Simulation summary

PET-MAD-S 1.6 (machine-learned potential) gives Ga2SbI in P3m1 (remark: doubtful: it includes the strain energy of another functional's geometry) a formation energy per atom of -0.1 eV/atom.
PBE+D3(BJ) gives Sn4SSe5Te2 in P3m1 (+1% equibiaxial strain in (0001)) a cell volume per atom of 27 Å³/atom.
optB88-vdW gives TaVSe5 in Pm a calculated band-gap energy of 0.3 eV.
PBE gives CaLa2NbO6 in P21/c a cell volume per atom of 14 Å³/atom.
PBE predicts that a sheet of tantalum diselenide has a work function φ of 4.7 eV.
PBE+U predicts that CsFe2F7 in I4/mcm has a cell volume per atom of 16 Å³/atom.
MACE-MPA-0 (machine-learned potential) predicts that ordered Ta0.5Nb0.5N in Imm2 has a G_VRH of 172.7 GPa, a Hill-averaged Young's modulus of 453.8 GPa, a VRH Poisson's ratio of 0.314, a longitudinal acoustic velocity (polycrystalline average) of 7.451 km s⁻¹, a transverse sound velocity vt of the polycrystalline aggregate of 3.878 km s⁻¹ and a Debye temperature from elastic constants of 582.5 K.
r²SCAN predicts that B2 IrAl in Pm-3m (remark: doubtful) has a ⟨vF⟩ of 3.948 10⁵ m/s.
PBE gives Ba2AuAlCl8 in P4mm (remark: doubtful: it includes the strain energy of another functional's geometry) a formation energy per atom of -1.6 eV/atom.
PBE predicts that Sc2PBr2Cl in Pmmm (-1% equibiaxial strain in (010)) has a cell volume per atom of 24 Å³/atom.
PBEsol predicts that calcium titanate in Pm-3m (with the lattice vectors of CaZrO3) has a CBM effective mass of 0.64 m_e.
PBE0 predicts that ordered Sn0.25Ge0.375Si0.375 in Cm ([001] axis strained uniaxially by -0.8%) has a calculated band-gap energy of 0.0 eV.
WC gives a sheet of W2Se3Te a hole conductivity effective mass (directional harmonic mean) of 0.460 m_e.
PBE gives CePbAl2O6 in R32 a calculated minimum vertical band gap of 0.415 eV.
RPBE gives a sheet of Bi2As4Se6Te3 a calculated band-gap energy of 0.7 eV.
rigid-ion Morse (force field) predicts that h-magnesium oxide (biaxially strained by -2.4% in the (11-20) plane, cell otherwise fixed) has a softest optical mode frequency at q = 0 (negative if unstable) of 257.8 cm^-1.